DFT results

| Crystal | System | Functional | Remark | Result |
|---|---|---|---|---|
| Cu(111) (clean) vs. a-SiO2 (4.1 OH nm⁻²) | initial uptake of AlCl3 after the inhibitor (dimethylamino)trimethylsilane (100 Pa; a layer with a one-molecule gap in each cell wherever it stays), under 10 Pa of precursor | transition-state theory on optB88-vdW//r2SCAN+rVV10 (no better than guessing on published processes) | r2SCAN+rVV10 missed its lab check on sticking probabilities; first steps on ideal surfaces, not a film's selectivity; one patch of a glass that a learned potential made; the limits are for a further step that takes 1 s or no time; the reference surface relaxed to a lower form; the slab has a lower form; this approach missed its lab check on selectivity; uptake on Cu(111) may be too high; uptake on SiO2 may be too high | lower bound on log10(r_uptake on Cu(111) / r_uptake on SiO2) at 150 °C -3.8; lower bound on log10(r_uptake on Cu(111) / r_uptake on SiO2) at 250 °C -6.1; maximum log10 ratio of uptake rates, Cu(111) over SiO2, at 150 °C (upper bound) 0.0; maximum log10 ratio of uptake rates, Cu(111) over SiO2, at 250 °C (upper bound) 0.0 |
| amorphous HfO2 with 6.7 OH per nm² | reaction EtSH → SEt* + H* (by S-H scission; EtSH = ethanethiol), 1.19 nm² cell | HSE06-D3(BJ)//r2SCAN+rVV10 | not checked against measurements; one patch of a glass that a learned potential made; other bonds change too | annealed-surface reaction energy, separated reactants to adsorbed products -1.04 eV |